Calculated properties

compound  system  method  remark  sublimation enthalpy at 298 K [kJ/mol]
Ti(C12H23P)2Cl4(s) (C12H23P = C1CCC(PC2CCCCC2)CC1 in SMILES notation)  crystal of discrete molecules packed in P21/c, 2 f.u. in the primitive cell  rev-vdW-DF2  this method missed its lab check on differences between like compounds; this functional's sublimation energies depend on the pseudopotentials  210.1